- beta-ZrSi (Cmcm), (100) surface, 11.2 Å film: r2SCAN N(E) within ~0.2 eV of E<sub>F</sub> 0.606 states/eV per atom